DFT results

Calculations on a Zn atom (bonded to 4 O; 3.90 Å from the defect) at an O vacancy (charge 0; the missing O was bonded to 2 In and 1 Zn; nearest metals Zn at 1.7 Å, In at 1.9 Å, In at 2.4 Å, Zn at 2.9 Å and Zn at 3.1 Å) in InGaZnO4 (amorphous, quench rate = 270 K/ps) with DFT-r2SCAN (remark: such values missed their lab check; a learned potential made the glass) yield a quadrupole coupling C_Q of ⁶⁷Zn of -26.9 MHz and a field-gradient asymmetry η of 0.56.